Computed values

PET-OMAD-S+D3(BJ) (machine-learned potential) gives BaLi2S2 (space group P-3m1) a Hill-averaged shear modulus GH of 27.18 GPa, a Young's modulus E in the Hill approximation of 67.49 GPa, a C11 of 69.49 GPa, a C12 of 22.83 GPa, a C13 of 29.54 GPa and a C33 of 95.69 GPa. MACE-MPA-0 (machine-learned potential) predicts that NaLiIr2O4 (space group P2/m) has a Hill-averaged shear modulus GH of 42.03 GPa, a Young's modulus E in the Hill approximation of 111.9 GPa, an isotropic Poisson ratio (VRH) of 0.332, a speed of sound (longitudinal, polycrystalline) of 4.278 km/s, a polycrystalline transverse sound velocity of 2.147 km/s and a Debye temperature from elastic constants of 323.4 K.